{"compound": "3C-SiC", "space_group": "F-43m", "system": "B on Si's site next to C on Si's site, 3C polytype, charge +1, Cs symmetry, local vibrational mode: the 3rd highest of 6, mostly of atoms other than the defect's C and B, in a phonon gap", "method": "DFT-r2SCAN", "remark": "its lab check passed, but had no case like this; the structure may be metastable in r2SCAN", "harmonic wavenumber ν̃ [cm⁻¹]": 698}
{"compound": "Al(111) (clean)", "system": "band of the Mo-F stretch of F bonded to Al and Mo (the 2nd highest in wavenumber of 3 such; one mode per cell) at the reacting site after the step MoF6 → MoF5* + F*, 1.1 nm² supercell", "method": "rev-vdW-DF2", "remark": "such values missed their lab check in r2SCAN+rVV10; the product may have lower forms", "band position (harmonic approximation) [cm⁻¹]": 352}
{"compound": "bare Rh(111)", "system": "band of the up-and-down vibration of H bonded to three Rh (one mode per cell) at the reacting site before the step OMe* + H* → MeOH (earlier: MeOH dissociates at a bond to H), 1.0 nm² cell", "method": "rev-vdW-DF2", "remark": "such values missed their lab check in r2SCAN+rVV10", "band position (harmonic approximation) [cm⁻¹]": 1132}
{"compound": "bare Ru(0001)", "system": "band of the symmetric C-H stretch of CH2 bonded to O and Ru (one mode per cell) at the reacting site after the step OMe* → H2C=O* + H* (earlier: OMe is adsorbed alone), 1.0 nm² cell", "method": "r2SCAN+rVV10", "remark": "such values missed their lab check in r2SCAN+rVV10; the product may have lower forms", "band position (harmonic approximation) [cm⁻¹]": 2961, "anharmonic wavenumber ν̃_anh (Morse approximation) [cm⁻¹]": 2822, "harmonic frequency with H replaced by D [cm⁻¹]": 2139}
{"compound": "H-terminated Si(100)-(2×1) (one H per dimer atom)", "system": "band of the O-C stretch of CH3 bonded to O (mixed with the symmetric Hf-O stretch of O bonded to C and Hf; the higher in wavenumber of 2 such; one mode per cell) at the reacting site after the step Si-H* + Hf(OMe)4 → Si-Hf(OMe)3* + MeOH, 1.2 nm² supercell", "method": "DFT-PBEsol", "remark": "the product may have lower forms", "band position (harmonic approximation) [cm⁻¹]": 1225}
{"compound": "Mo(110) (clean)", "system": "band of the rock of CH3 bonded to In (2 modes per cell) at the reacting site after the step InMe3 → InMe2* + Me*, 1.1 nm² supercell", "method": "rev-vdW-DF2", "remark": "such values missed their lab check in r2SCAN+rVV10; the product may have lower forms", "intensity-weighted harmonic frequency ΣI_iω_i/ΣI_i [cm⁻¹]": 677}
{"compound": "α-cristobalite SiO2(101) with a single-silanol density of 4.9 nm⁻²", "system": "band of the Si-O stretch of OH bonded to Si (mixed with the bend of OH bonded to Si; motion of the slab's own bonds; the higher in wavenumber of 2 such; 6 modes per cell) at the reacting site before the step O-HfCl3* + Me2NNH2 → O-HfCl2(NHNMe2)* + HCl (earlier: HfCl4 binds at O-H and loses Cl as HCl), 1.6 nm² supercell", "method": "DFT-PBEsol", "remark": "such values missed their lab check in r2SCAN+rVV10", "intensity-weighted harmonic frequency ΣI_iω_i/ΣI_i [cm⁻¹]": 930}
{"compound": "corundum (Al2O3)", "system": "C–Mg complex (CO–MgAl), charge 0, C1 symmetry, local vibrational mode: the only one", "method": "PBEsol at r2SCAN's lattice", "remark": "its lab check passed, but had no case like this", "harmonic wavenumber ν̃ [cm⁻¹]": 921}